Formula	Case	Theory	Remark	Isotropic hyperfine constant a of yttrium-89 [MHz]	⁸⁹Y dipolar hyperfine coupling constant T (A∥ = A_iso + 2T) [MHz]
C-type yttrium oxide	Cu replacing Y, charge +1, spin 1/2, on the Y site with 6 O at a mean 2.28 Å, about C1 symmetry, nucleus: Y with 6 O at 2.20 to 2.29 Å, 2.27 Å from the atom with the most spin	HSE06 hybrid DFT	hardly checked against measurements for such a metal; the isotropic part lacks core polarization	8.13	-0.17